First-principles data

Ca5Ga6O14 (space group Cmc2_1, #36); DFT-r2SCAN (remark: signs depend on the cell's orientation); second-harmonic generation coefficient d32: 0.07 pm/V; second-harmonic generation coefficient d31: -0.05 pm/V; second-harmonic generation coefficient d33: -0.05 pm/V
Bi2Cu2O2SeS (space group P4mm, #99); DFT-r2SCAN (remark: signs depend on the cell's orientation); second-harmonic generation coefficient d33: -5.45 pm/V; second-harmonic generation coefficient d31: 1.13 pm/V
langasite-type Ca3Ga3NbSi2O14; DFT-r2SCAN (remark: signs depend on the cell's orientation); second-harmonic generation coefficient d11: -0.96 pm/V
AgAlO2 (space group R3m, #160); DFT-r2SCAN (remark: signs depend on the cell's orientation); second-harmonic generation coefficient d33: -27.0 pm/V; second-harmonic generation coefficient d31: -12.0 pm/V; second-harmonic generation coefficient d22: -1.81 pm/V
Mg2HgSe3 (space group Cc, #9); DFT-r2SCAN (remark: signs depend on the cell's orientation); second-harmonic generation coefficient d33: -30.1 pm/V; second-harmonic generation coefficient d12: -18.7 pm/V; second-harmonic generation coefficient d11: 18.1 pm/V; second-harmonic generation coefficient d32: 13.4 pm/V; second-harmonic generation coefficient d31: 12.5 pm/V; second-harmonic generation coefficient d13: 0.95 pm/V
Ag3Cu3P2S8 (space group P1, #1); DFT-r2SCAN (remark: signs depend on the cell's orientation); second-harmonic generation coefficient d11: 22.1 pm/V; second-harmonic generation coefficient d12: -13.2 pm/V; second-harmonic generation coefficient d31: 10.4 pm/V; second-harmonic generation coefficient d32: -9.21 pm/V; second-harmonic generation coefficient d13: -8.83 pm/V; second-harmonic generation coefficient d23: 6.43 pm/V
FeTiTe (space group F-43m, #216); DFT-r2SCAN (remark: signs depend on the cell's orientation); second-harmonic generation coefficient d14: -39.7 pm/V
NaBaP (space group P-62m, #189); DFT-r2SCAN (remark: signs depend on the cell's orientation); second-harmonic generation coefficient d11: 38.4 pm/V
CuInSiTe4 (space group I-4, #82); DFT-r2SCAN (remark: signs depend on the cell's orientation); second-harmonic generation coefficient d14: 93.3 pm/V; second-harmonic generation coefficient d31: 60.3 pm/V
Cu2SiSe2S (space group Cmc2_1, #36); DFT-r2SCAN (remark: signs depend on the cell's orientation); second-harmonic generation coefficient d31: -29.7 pm/V; second-harmonic generation coefficient d32: -21.9 pm/V; second-harmonic generation coefficient d33: 21.0 pm/V
LaF3 (space group P6_3cm, #185); DFT-r2SCAN (remark: signs depend on the cell's orientation); second-harmonic generation coefficient d31: -0.05 pm/V; second-harmonic generation coefficient d33: 0.05 pm/V
Pb2TiO(SeO3)2ClF (space group P2_1, #4); DFT-r2SCAN (remark: signs depend on the cell's orientation); second-harmonic generation coefficient d23: 1.88 pm/V; second-harmonic generation coefficient d22: 1.52 pm/V; second-harmonic generation coefficient d14: -0.75 pm/V; second-harmonic generation coefficient d16: -0.03 pm/V
AgBO2 (space group I-42d); DFT-r2SCAN (remark: signs depend on the cell's orientation); second-harmonic generation coefficient d14: -1.05 pm/V
beta-AgI (space group P63mc); DFT-r2SCAN (remark: signs depend on the cell's orientation); second-harmonic generation coefficient d33: 3.58 pm/V; second-harmonic generation coefficient d31: -2.39 pm/V
AlPS4 (space group P-42c, #112); DFT-r2SCAN (remark: signs depend on the cell's orientation); second-harmonic generation coefficient d14: 7.40 pm/V
ZnInGaTe2Se2 (space group P1, #1); DFT-r2SCAN (remark: signs depend on the cell's orientation); second-harmonic generation coefficient d14: 60.8 pm/V; second-harmonic generation coefficient d12: -10.5 pm/V; second-harmonic generation coefficient d23: 7.87 pm/V; second-harmonic generation coefficient d16: -6.67 pm/V; second-harmonic generation coefficient d22: 5.96 pm/V; second-harmonic generation coefficient d11: 5.08 pm/V